{"formula": "CrMoNi6", "sg": "Pmm2", "case": "1 + 1 superlattice", "xc": "DFT (PBE)", "density of states within about 0.4 eV of the Fermi level [states/eV per atom]": 1.074, "spin polarisation near the Fermi level [%]": 21.60, "largest spin moment on one atom [μB]": 1.776}
{"formula": "GeSc2Se2Te2", "case": "2D sheet", "xc": "rev-vdW-DF2", "remark": "doubtful", "ionization potential [eV]": 5.44}
{"formula": "TiNbC", "sg": "P3m1", "xc": "DFT (PBEsol)", "density of states within about 0.4 eV of the Fermi level [states/eV per atom]": 0.804}
{"formula": "Hf2SiGeO8", "sg": "Cmmm", "case": "2 + 2 superlattice", "xc": "SevenNet-l3i5 (machine-learned potential)", "energy of formation [eV per atom]": -2.72}
{"formula": "TaWCN", "sg": "Pmm2", "xc": "DFT (PBEsol)", "volume [Å³ per atom]": 10.5}
{"formula": "In2MgZnSi2N6", "sg": "P1", "case": "2 + 2 superlattice", "xc": "r2SCAN meta-GGA", "mean distance from Mg to its 4 nearest neighbours [Å]": 2.079}
{"formula": "La2SbO2", "sg": "I4/mmm", "xc": "r2SCAN meta-GGA", "energy of formation [eV per atom]": -3.01}
{"formula": "TaNb5C3N3", "sg": "P-62m", "case": "2 + 2 superlattice", "xc": "DFT (PBE)", "remark": "doubtful: it includes the strain energy of another functional's geometry", "energy of formation [eV per atom]": -0.89}